Simulation summary

According to r2SCAN+rVV10, the thallium rhodium uranium selenide Tl2Rh2USe6 (C2/m, no. 12) has a magnetization M of 0.18 μ_B/atom.